Simulation summary

extra Pb atom in porous organosilicate glass (SiCOH) with two methyl groups to three Si, charge +1, mean over cells' lowest sites / r2SCAN meta-GGA (remark: the glass is a bond-switching model) / QTAIM charge of Pb 0.84 e / total magnetic moment 1 μB
amorphous ZrO₂ network, reaction Zr-O + NH3 → Zr-NH2 + H-O of one molecule with one Zr-O bond, at one 2.02 Å bond picked as typical, with the attacked Zr bonded to 7 O, and the leaving O to 3 Zr at angles of 107° and 145° to the bond / rev-vdW-DF2 on r²SCAN+rVV10 geometries (remark: the same calculation in r2SCAN+rVV10 missed its lab check on reaction energies; a learned potential made the glass; other bonds change too; the search is unsure in glasses with a metal; the attacked bond doesn't fully break) / energy of reaction from the separated gas molecule and glass, negative when energetically favored 1.89 eV
cation-anion co-doped Hf₀.₅Zr₀.₅O₂ (La on 6.25% of metal sites, F on 3.12% of anion sites) in the antipolar orthorhombic Pbca phase, stress-free, one quasi-random Hf15Zr15La2O62F2 cell / r²SCAN+rVV10 / volume per cation site 34.08 Å3
isolated Mn adatom on H-passivated Si(111) with one H per top-layer Si atom / transition-state theory on rev-vdW-DF2 with r²SCAN+rVV10's prefactor (remark: the same calculation in r2SCAN+rVV10 missed its lab check on barriers; the adatom is metastable, as it's lower once it enters or rearranges the surface) / single-path hopping rate in the most favourable direction at 25 °C 1.5e+08 s⁻¹ / single-path hopping rate in the most favourable direction at 100 °C 1.2e+09 s⁻¹ / single-path hopping rate in the most favourable direction at 250 °C 1.3e+10 s⁻¹ / single-path hopping rate in the most favourable direction at 400 °C 4.7e+10 s⁻¹
ZrPt (Cmcm), r2SCAN structure, axes a < c < b / LAK + Boltzmann transport with a constant mean free path (remark: not checked against measurements; the lattice has imaginary phonons at 295 K in one or more functionals) / three-axis average of the transverse orbital MR at a field-mean free path product of 100 T nm 1.7 % / three-axis average of the transverse orbital MR at a field-mean free path product of 1000 T nm 37 % / orbital Δρ_∥/ρ_0 averaged over three axes at Bℓ = 100 T·nm 0.72 % / orbital Δρ_∥/ρ_0 averaged over three axes at Bℓ = 1000 T·nm 13 %
the gas-phase dissociation HOCO → CO2 + H, parent molecule: hydroxyformyl radical / B2GP-PLYP-D3(BJ)//ωB97X-D3(BJ) (remark: not checked against measurements) / dissociation energy at 0 K -0.15 eV
bare m-HfO₂(001) surface, ordered monolayer of the phosphonic acid C12H11O3P (R-PO(OH)2 → RPO3H* + H*, R = biphenyl-4-yl, H* on a surface anion) / r²SCAN+rVV10 on rev-vdW-DF2 geometries (remark: not checked against measurements; a small difference, which magnifies errors; at one density or more, includes a rearrangement of the surface; at one density or more, protons moved, so the layer isn't quite the equation's product) / differential reaction energy per molecule from 2.53 to 3.79 molecules/nm² (negative = favorable) -3.9 eV
amorphous InGaZnO_x (In/Ga/Zn molar ratio 2/1/2), Zn atom (bonded to 4 O; 3.37 Å from the defect) at an O vacancy (charge +2; the missing O was bonded to 2 In and 1 Zn; nearest metals In at 2.1 Å, In at 2.4 Å, Zn at 2.7 Å, Ga at 3.1 Å and Zn at 3.4 Å) / HSE06 on r²SCAN geometries (remark: such values missed their lab check; a learned potential made the glass) / QCC C_Q for Zn-67 -14.4 MHz
gas-phase reaction Sr(NEt2)2 → Sr(NEt2) + NEt2 / ωB97M(2)//PBE0-D3(BJ) (remark: not checked against measurements) / ΔH_diss(298 K) of the bond 257.4 kJ/mol
first TS of the aqueous Si(OH)₃-OSiH₃ + H₃PO₄ reaction (Si-O bond breaking, cluster model of SiO₂), 3 further explicit waters, etchant at 1 mol/L, associative path; at this point: Si-O forms / ωB97M-V/SMD//B3LYP-D4 / Wiberg bond index (WBI) for the Si-O bond to the departing group 0.66 / intrinsic atomic orbital (IAO) charge on the Si center 1.90 e / IAO-derived partial atomic charge on the O being displaced -1.03 e / Wiberg bond index of the forming Si–O bond 0.24
an adlayer of C2H5 on Ru(0001), 1.02 nm² cell / rev-vdW-DF2 / adsorbate formation energy averaged over the layer, 7.9 nm⁻², with chemical potentials set by CH₄(g) and H₂(g) 1.20 eV / adsorbate formation energy averaged over the layer, 8.8 nm⁻², with chemical potentials set by CH₄(g) and H₂(g) 1.44 eV
aqueous conversion of [FeF2(H2O)4] (octahedral, quintet) to [FeF2(H2O)2] (tetrahedral, quintet), balanced by liquid water / PBE0-D3(BJ)/SMD//B3LYP-D4 with no outer waters (remark: not checked against measurements) / ΔG°(25 °C) 2.2 kJ/mol
nitrogen incorporated in place of oxygen in an amorphous In-Ga-O network (In-to-Ga ratio of 1 to 1), at an O site originally bonded to Ga at 1.84 Å, Ga at 1.86 Å, In at 2.08 Å / HISS (remark: a learned potential made the glass; not checked against measurements, and a related check on crystals missed; one site in one model) / (+1/-1) level's depth below the conduction band minimum 0.85 eV / (+1/-1) level relative to the valence band maximum 2.76 eV
gas-phase dissociative electron attachment e⁻ + GaMe2(acac) → GaMe(acac) + CH3⁻, acac: acetylacetonato / B2GP-PLYP-D3(BJ)//ωB97X-D3(BJ) (remark: not checked against measurements) / thermodynamic threshold (T = 0 K) 3.39 eV
4H-SiC, F interstitial complexed with an O interstitial, 4H polytype, charge 0, spin 1/2, about Cs symmetry, nucleus: Si with 1 O at 1.75 Å, 1 F at 1.80 Å and 3 C at 1.89 Å, 2.72 Å from the atom with the most spin / DD-PBE0 on HSE06 geometries (remark: this charge is never the stable one; the isotropic part lacks core polarization) / ²⁹Si isotropic hyperfine coupling constant -41.5 MHz / anisotropic HF interaction constant b for ²⁹Si (defined by A∥ = a + 2b) -4.61 MHz
an adlayer of atomic I on Si/Ti-terminated C54-TiSi2(131) (axes a < b < c), 1.11 nm² cell / harmonic free energies on optB88-vdW//rev-vdW-DF2 (remark: not checked against measurements; rough, and ignores reactions) / equilibrium θ under I2 (10 Pa, 200 °C) 5.4 per nm² / equilibrium θ under I2 (10 Pa, 300 °C) 5.4 per nm² / equilibrium θ under I2 (10 Pa, 400 °C) 5.4 per nm²